DFT results

compound; space group; method; remark; energy of formation [eV/atom]
YRuIrSi2; I-4m2; SCAN+rVV10; doubtful: it includes the strain energy of another functional's geometry; -1.15
In4Au4BiSb3; P-43m; revTPSS; doubtful: it includes the strain energy of another functional's geometry; -0.02
LaCdSi; P63/mmc; r²SCAN; -; -0.56
AuSnSb2; Cmmm; r²SCAN; -; 0.00
HfNb3PtIn; P1; BLYP; doubtful: it includes the strain energy of another functional's geometry; -0.19
Li2RuZnC6N6; Fm-3m; rSCAN; doubtful: it includes the strain energy of another functional's geometry; 0.01
BaAgGa; P4/nmm; GGA-PBEsol; -; -0.31
Fr2AgBiBr5Cl; I4mm; r²SCAN+D3(BJ)-ATM; -; -1.48
HfCo2ZnGe2; P-3m1; TPSS; doubtful: it includes the strain energy of another functional's geometry; -0.36
Pb5CdS6; P-3m1; GGA-PBEsol; -; -0.55
Ge2Si; P-62m; GGA-PBEsol; -; 0.33
Y3Sc2GaN6; Cmmm; PET-OMAD-S (machine-learned potential); -; -1.53
Zn3Ga; R-3m; HSE; doubtful: it includes the strain energy of another functional's geometry; 0.04
TaCu3; Fm-3m; HSE; doubtful: it includes the strain energy of another functional's geometry; 0.18
PtAg; P-6m2; HSE; -; -0.07
In2BSb3; P3m1; HSE; -; 0.24